DFT results

According to r²SCAN, F8 Ra1 Sc2 [C2/m] has a magnetic moment per atom of 0.00 μB per atom. According to r²SCAN, Ag1 La1 Te2 [P3m1] has a magnetic moment per atom of 0.00 μB per atom. At the r²SCAN+rVV10 level, Ge1 S6 Si2 [C2/c] shows a magnetic moment per atom of 0.00 μB per atom. At the r²SCAN level, Na5 O5 Sb1 [C2/m] shows a magnetic moment per atom of 0.00 μB per atom. According to PBE0, Ca3 O7 Zr2 [Cmcm] has a magnetic moment per atom of 0.00 μB per atom. According to r²SCAN, Ba1 Mg2 O3 [C2/m] has a magnetic moment per atom of 0.00 μB per atom. According to r²SCAN, Hf(SO4)2 (hafnium disulfate) [Pnma] has a magnetic moment per atom of 0.00 μB per atom. According to r²SCAN+U, Ni1 O4 Te1 [P2/c] has a magnetic moment per atom of 0.00 μB per atom.